Calculated properties

Formula & Space group & Case & Method & Remark & Result \\
\hline
Ba$_3$Al$_3$Ge$_2$SbO$_{14}$ & No. 150 & - & DFT-r2SCAN & doubtful & hole conductivity effective mass (directional harmonic mean) 4.179 m₀ \\
In4GeSb2Te & I-42m & - & CAM-B3LYP & - & calculated band gap 2.34 eV \\
CuInSn & P21/m & - & HSEsol & - & calculated band gap 0.00 eV \\
CsNaIn$_2$Br$_4$ & No. 10 & - & DFT-r2SCAN & - & mass density 3.882 g/cm³; mean NN distance 3.225 Å; unit-cell parameter a 8.165 Å; unit-cell edge length b 4.735 Å; unit cell dimension c 8.293 Å; ∠(a, c) of the conventional cell 109.8 deg \\
Li$_4$Cl$_3$Br & No. 221 & +2.4% equibiaxial strain in (001) & DSH+SOC & - & calculated E$_g$^dir 8.743 eV \\
NaSrInF6 & P312 & at 5 GPa & optB88-vdW & - & calculated E$_g$^dir 5.525 eV \\
MoHgInF$_6$ & No. 149 & - & mBEEF & - & hole conductivity effective mass (directional harmonic mean) 2.667 m₀; largest atomic spin magnetic moment 0.886 μ_B \\
ZrPd & No. 129 & using the TaPd cell parameters & DFT-HSE06 & doubtful & average band velocity magnitude at E$_F$ 3.819 10⁵ m/s \\